DFT results

At the revPBE level, LaNiHgSi in Cmmm ((001) biaxial strain, ε = +2%) shows a calculated band gap of 0.00 eV. According to MS2, FeNiSi$_2$ in P2$_1$ (remark: doubtful: so small a gap may close between the k-points) has a calculated band gap of 0.08 eV. According to GFN1-xTB (tight binding), Si$_6$Ge$_5$Sn in P3m1 (+2% uniaxial deformation along [0001], cell otherwise fixed) has a calculated band gap of 0.00 eV. At the DFT-PBEsol level, WRe in Cmmm ((100) biaxial strain, ε = +2%) shows a calculated band gap of 0.00 eV.